DFT results

With HSE06+D3(BJ), we obtain for a vacant O site near the amorphous SiO2/monolayer MoS2 interface (1.8 Å into the amorphous SiO2 from interface 1) (remark: one site in one model; one charge is only metastable; includes a wider rearrangement of the stack; this method missed its lab check) a (+1/0) charge transition level above the VBM of monolayer MoS2 of -0.38 eV.